DFT results

* Pd₅Ag₂Bi [C2/m], neutral vacant Ag site (Va_Ag), 32-atom cell, from the pure elements: HSE06 (remark: doubtful: it includes the strain energy of another functional's geometry) formation energy E_f 1.42 eV
* Y₃VO₇ [C222₁], neutral vacant O site (Va_O) (site 1 of 5), 44-atom cell, from the pure elements: r2SCAN formation energy E_f 5.37 eV
* RbO₄Br [Pnma], neutral interstitial H (Hᵢ), 48-atom cell, from the pure elements: r2SCAN+rVV10 (remark: doubtful: it includes the strain energy of another functional's geometry) formation energy E_f -0.68 eV
* SrCu₂Al₃ [Cmcm], neutral vacant Al site (Va_Al) (7-fold site), 24-atom cell, from the pure elements: PBEsol formation energy E_f 1.83 eV
* GeSi₇C₇Sn [Cm], neutral Ge-on-Si antisite defect (Ge_Si) (site 5 of 7), 48-atom cell, from the pure elements: HSE06 (remark: doubtful: it includes the strain energy of another functional's geometry) formation energy E_f 1.08 eV
* PbCd₅Se₆ [R3], neutral vacant Se site (Va_Se) (site 3 of 4), 24-atom cell, from the pure elements: r2SCAN+rVV10 formation energy E_f 2.67 eV
* CoPtNi₃Al₃ [P4mm], neutral Ni-on-Co antisite defect (Ni_Co), 32-atom cell, from the pure elements: PBEsol formation energy E_f -0.05 eV
* Hf₂Ta₂NbC₅ [I4/mmm], neutral vacant Ta site (Va_Ta), 50-atom cell, from the pure elements: PBEsol formation energy E_f 5.23 eV
* Sr₂MgAg₃Bi₄ [P4̄m2], neutral native Mg interstitial (Mgᵢ), 30-atom cell, from the pure elements: PBEsol formation energy E_f 2.05 eV
* GaAl₂P₃ [P6₃mc], neutral vacant Ga site (Va_Ga), 36-atom cell, from the pure elements: WC (remark: doubtful: it includes the strain energy of another functional's geometry) formation energy E_f 4.54 eV
* Ba₂Au₄Zn₃Ga [P4̄m2], neutral interstitial H (Hᵢ), 30-atom cell, from the pure elements: rMS-RPBEl (remark: doubtful: it includes the strain energy of another functional's geometry) formation energy E_f 0.35 eV
* Al6NP4As [Pm], neutral P-on-As antisite, 48-atom cell, from the pure elements: PET-OMat-S (machine-learned potential) formation energy E_f -0.48 eV
* K₂AgVS₄ [C2/c], neutral K-on-Ag antisite defect (K_Ag), 32-atom cell, from the pure elements: HSE06 formation energy E_f -0.99 eV
* LiZnBO₃ [P1̄], neutral native Li interstitial (Liᵢ), 48-atom cell, from the pure elements: r2SCAN-L (remark: doubtful: it includes the strain energy of another functional's geometry) formation energy E_f 0.85 eV
* Sn3Si4 [C2/m], neutral Sn vacancy (site 3 of 3), 42-atom cell, Sn-rich: PET-OMat-S (machine-learned potential) formation energy E_f 3.20 eV
* MgPd₂Ga [P4/mmm], neutral interstitial H (Hᵢ), 32-atom cell, from the pure elements: BEEF-vdW (remark: doubtful: it includes the strain energy of another functional's geometry) formation energy E_f 1.06 eV
* La9ScSn2 [P4/mmm], neutral H interstitial, 24-atom cell, from the pure elements: HSE06 (remark: doubtful: it includes the strain energy of another functional's geometry) formation energy E_f -0.92 eV
* MgCu₃Zn₉ [P1̄], neutral vacant Zn site (Va_Zn) (14-fold site), 26-atom cell, from the pure elements: N12 (remark: doubtful: it includes the strain energy of another functional's geometry) formation energy E_f 0.80 eV
* Mg4As3 [I-43d], neutral Mg interstitial, 56-atom cell, Mg-rich: HSE06 (remark: doubtful: it includes the strain energy of another functional's geometry) formation energy E_f -0.70 eV
* Sn3Sb4 [P-43m], neutral Sb vacancy, 28-atom cell, Sb-rich: PBEsol formation energy E_f 1.05 eV
* SnPt₃SSe₇ [P3m1], neutral vacant Se site (Va_Se) (site 4 of 7), 36-atom cell, from the pure elements: HSE06+D3(BJ) (remark: doubtful: it includes the strain energy of another functional's geometry) formation energy E_f 2.49 eV
* Hf₄PtSe₆Te₄ [P3m1], neutral vacant Hf site (Va_Hf) (site 4 of 4), 45-atom cell, from the pure elements: rVV10 (remark: doubtful) formation energy E_f 4.02 eV
* Pb₄S₂SeTe [C2], neutral S-on-Se antisite defect (S_Se), 32-atom cell, from the pure elements: r2SCAN+rVV10 formation energy E_f -0.01 eV
* RhCoCu2Al6 [P3m1], neutral Rh-on-Al antisite (next to 6 Al, 3 Co, 1 Cu and 1 Rh), 30-atom cell, from the pure elements: OFR2 (remark: doubtful: it includes the strain energy of another functional's geometry) formation energy E_f 1.00 eV